DFT results

N_O near the a-HfO₂/a-In₃GaZn₂O₈ interface (0.5 Å from interface 1 in a-HfO₂, coordinated by 2 Hf, 1 In and 1 Zn) was studied in HISS (remark: one site in one model; includes a wider rearrangement of the stack; not converged with the cell's size; the same calculation in HSE06 missed its lab check), where its defect level (+5/+4) above E_V of a-In₃GaZn₂O₈ equals 1.43 eV and its defect level (+4/-1) above E_V of a-In₃GaZn₂O₈ equals 1.93 eV.